Computed values

With r²SCAN+rVV10 with HSE06 band edges, we obtain for P4_12_12 TeO2 (101) on a Pmn2_1 Te2SO7 (010) substrate a valence offset (film less substrate) of 2.46 eV and a conduction offset (film less substrate) of 1.76 eV. With r²SCAN+rVV10 with HSE06 band edges, we obtain for Fm-3m ScN(100) on F-43m GaP(110) a valence offset (film less substrate) of 0.121 eV and a conduction offset (film less substrate) of -1.17 eV. Calculations on Cmc21 Si2N2O(110) on Pbcn BiVO4(010) with r²SCAN+rVV10 with HSE06 band edges yield a valence offset (film less substrate) of 0.242 eV and a conduction offset (film less substrate) of 3.34 eV. Calculations on R-3m Sr3P2O8(01-15) on I-42m Cu2CdSnS4(103) with r²SCAN+rVV10 with HSE06 band edges yield a valence offset (film less substrate) of -3.16 eV and a conduction offset (film less substrate) of 3.30 eV. Calculations on C2/c ZnSiO3 (100) on an I4_1/amd NbBO4 (110) substrate, fit 2 with r²SCAN+rVV10 with HSE06 band edges yield a valence offset (film less substrate) of 2.86 eV and a conduction offset (film less substrate) of 4.11 eV. Calculations on C2/c ZnSiO3 (100) on a R-3 ScCl3 (0001) substrate with r²SCAN+rVV10 with HSE06 band edges yield a valence offset (film less substrate) of 1.63 eV and a conduction offset (film less substrate) of 2.03 eV. Calculations on Fm-3m LaP (100) on a Fm-3m GeTe (100) substrate with r²SCAN+rVV10 with HSE06 band edges yield a valence offset (film less substrate) of -0.702 eV and a conduction offset (film less substrate) of -0.910 eV. Calculations on Pbca PdS2(001) on Fddd Ag2SO4(011) with r²SCAN+rVV10 with HSE06 band edges yield a valence offset (film less substrate) of 0.948 eV and a conduction offset (film less substrate) of -1.31 eV. Calculations on F-43m AlAs (110) on a Fd-3m MgAl2O4 (110) substrate with r²SCAN+rVV10 with HSE06 band edges yield a valence offset (film less substrate) of 3.80 eV and a conduction offset (film less substrate) of -1.49 eV. Calculations on Pm-3m PbTiO3 (100) on a Pca2_1 PtGeSe (010) substrate with r²SCAN+rVV10 with HSE06 band edges yield a valence offset (film less substrate) of -0.486 eV and a conduction offset (film less substrate) of 1.32 eV. Calculations on P-3m1 SnSe2(0001) on Ibam SiSe2(100) with r²SCAN+rVV10 with HSE06 band edges yield a valence offset (film less substrate) of -0.0980 eV and a conduction offset (film less substrate) of -1.49 eV. Calculations on I4/mmm Sr4As2O (001) on a F-43m ZnS (100) substrate with r²SCAN+rVV10 with HSE06 band edges yield a valence offset (film less substrate) of 1.37 eV and a conduction offset (film less substrate) of -0.288 eV. With r²SCAN+rVV10 with HSE06 band edges, we obtain for P6_3/mmc Na3As (0001) on a R3m GeTe (11-20) substrate a valence offset (film less substrate) of -0.361 eV and a conduction offset (film less substrate) of -0.350 eV. With r²SCAN+rVV10 with HSE06 band edges, we obtain for P-3m1 TiS2 (0001) on a P-4m2 InGaSb2 (112) [zincblende (110)] substrate a valence offset (film less substrate) of -0.236 eV and a conduction offset (film less substrate) of 0.266 eV. Calculations on Pnma SrZrO3 (010) on an Ima2 Sr2In2O5 (100) substrate with r²SCAN+rVV10 with HSE06 band edges yield a valence offset (film less substrate) of -0.509 eV and a conduction offset (film less substrate) of 2.50 eV. Calculations on R-3m RbLuS2 (10-11) on an I-42d MgGeP2 (110) substrate with r²SCAN+rVV10 with HSE06 band edges yield a valence offset (film less substrate) of -1.08 eV and a conduction offset (film less substrate) of 0.0657 eV. With r²SCAN+rVV10 with HSE06 band edges, we obtain for F-43m CdTe (110) on an I4/mmm Ba2ZnN2 (110) substrate, fit 2 a valence offset (film less substrate) of -0.139 eV and a conduction offset (film less substrate) of -0.0317 eV. Calculations on Fm-3m SrS (100) on a Pca2_1 PtGeSe (010) substrate with r²SCAN+rVV10 with HSE06 band edges yield a valence offset (film less substrate) of -0.201 eV and a conduction offset (film less substrate) of 2.32 eV. Calculations on Pnma LaInO3 (110) on an I4_1/amd BaCu2O2 (100) substrate with r²SCAN+rVV10 with HSE06 band edges yield a valence offset (film less substrate) of -2.35 eV and a conduction offset (film less substrate) of -0.580 eV. Calculations on Fddd Sc2S3 (001) on an I-42m Cu2HgSiTe4 (001) substrate with r²SCAN+rVV10 with HSE06 band edges yield a valence offset (film less substrate) of -1.01 eV and a conduction offset (film less substrate) of 0.227 eV. With r²SCAN+rVV10 with HSE06 band edges, we obtain for P6_3/mmc BaNiO3 (11-20) on a Fm-3m SrS (100) substrate a valence offset (film less substrate) of -1.98 eV and a conduction offset (film less substrate) of -2.20 eV. Calculations on P3_121 Te (10-10) on a Fd-3m Si (100) substrate with r²SCAN+rVV10 with HSE06 band edges yield a valence offset (film less substrate) of 0.416 eV and a conduction offset (film less substrate) of -0.288 eV. With r²SCAN+rVV10 with HSE06 band edges, we obtain for Fm-3m BaTe(100) on F-43m LiAlSi(110) a valence offset (film less substrate) of -1.35 eV and a conduction offset (film less substrate) of 0.228 eV. Calculations on C2/m HgCdO2 (100) on a C2/c Y2SiO5 (10-1) substrate with r²SCAN+rVV10 with HSE06 band edges yield a valence offset (film less substrate) of 0.705 eV and a conduction offset (film less substrate) of -4.00 eV. Calculations on Pcca BiGaO3 (001) on a Pm-3m LaAlO3 (100) substrate with r²SCAN+rVV10 with HSE06 band edges yield a valence offset (film less substrate) of 0.748 eV and a conduction offset (film less substrate) of -1.18 eV. With r²SCAN+rVV10 with HSE06 band edges, we obtain for Fm-3m BaS (100) on an Imma SiB3 (100) substrate a valence offset (film less substrate) of -1.43 eV and a conduction offset (film less substrate) of -0.556 eV. Calculations on I4_1/a SrWO4 (101) on a R-3c Al2O3 (01-12) substrate with r²SCAN+rVV10 with HSE06 band edges yield a valence offset (film less substrate) of -0.588 eV and a conduction offset (film less substrate) of -2.84 eV. With r²SCAN+rVV10 with HSE06 band edges, we obtain for Fm-3m AgCl (100) on a P4_2/mnm GeO2 (100) substrate a valence offset (film less substrate) of 3.02 eV and a conduction offset (film less substrate) of 1.63 eV. Calculations on Fm-3m ZrO2(111) on P42/mnm ZnF2(100) with r²SCAN+rVV10 with HSE06 band edges yield a valence offset (film less substrate) of 1.86 eV and a conduction offset (film less substrate) of 0.699 eV. Calculations on Fm-3m KF (100) on a R3m MoS2 (0001) substrate with r²SCAN+rVV10 with HSE06 band edges yield a valence offset (film less substrate) of -2.38 eV and a conduction offset (film less substrate) of 4.61 eV. With r²SCAN+rVV10 with HSE06 band edges, we obtain for P-3m1 CaCd2P2(10-11) on I-42d AgAlSe2(110) a valence offset (film less substrate) of 0.551 eV and a conduction offset (film less substrate) of -0.143 eV. With r²SCAN+rVV10 with HSE06 band edges, we obtain for I222 Ag2BaSnS4(010) on P63/mmc BaAgP(0001) a valence offset (film less substrate) of -1.24 eV and a conduction offset (film less substrate) of -0.650 eV.